Ti2SiMoC4 (P3m1), Pb dopant on a Si site (site 1 of 2), substitution level 1/6 | HSE06 | density of states within about 0.4 eV of the Fermi level: 0.246 states/eV per atom
MgNi4As2 (P4_2/mnm) | SevenNet-l3i5 (machine-learned potential) | volume: 14 Å³ per atom
Ge8SSe3Te4 (Pm), P substituting for Te (site 4 of 4), 1 in 8 | r2SCAN+rVV10 | lattice constant a: 8.346 Å | lattice constant b: 3.976 Å | lattice constant c: 11.66 Å | mean distance from the doped site to its 6 nearest neighbours: 2.761 Å | change in volume per atom: -3.249 %
MgBeSi2As3P (P1) | PBEsol | volume: 20 Å³ per atom
Hf5SnSb2 (I4/mcm), (101) surface, 5.0 Å film | PBEsol | density of states within about 0.2 eV of the Fermi level: 0.960 states/eV per atom
Ti2Rh4Ni2B (I4/mmm), Hf dopant on a Ti site, substitution level 1/8 | vdW-DF3-opt1 (remark: doubtful: it includes the strain energy of another functional's geometry) | substitution energy: -0.7 eV
Zr3CoAl3Sn2 (P31m) | TASK | density of states within about 0.4 eV of the Fermi level: 0.370 states/eV per atom | spin polarisation near the Fermi level: -10.26 % | largest spin moment on one atom: 1.155 μB
Zr3O (R-3c) | SevenNet-0 (machine-learned potential) | formation energy: -1.4 eV per atom
Zr5Ru6Al (Immm), neutral Ru-on-Zr antisite (site 3 of 3), vs. pure elements, 24 atoms/cell | MS0 (remark: doubtful: it includes the strain energy of another functional's geometry) | formation energy: 3.0 eV
Cr3C2 (Cmcm), (110) surface, 5.3 Å film | PBEsol | surface energy: 3.3 J/m²
L21 TiMn2Al, neutral missing Ti atom, vs. pure elements, 32 atoms/cell | r²SCAN (remark: doubtful) | formation energy: 2.2 eV
M'-LuTaO4 (P2/c), Na substituting for Lu, 1 in 4 | PBEsol | substitution energy: 9.2 eV
Y3BiTe2 (C2/m) | r²SCAN | formation energy: -1.4 eV per atom
Ta4CN (C2/m), (010)-oriented surface, slab thickness = 6.2 Å | r2SCAN+D3(BJ) | surface energy: 3.8 J/m²
NiFe (P6_3/mmc), Pt dopant on a Ni site, substitution level 1/18 | BEEF-vdW | density of states within about 0.4 eV of the Fermi level: 1.012 states/eV per atom | spin polarisation near the Fermi level: -52.90 % | largest spin moment on one atom: 2.556 μB
Ti2W (P-3m1) | r2SCAN+SOC | density of states within about 0.4 eV of the Fermi level: 1.309 states/eV per atom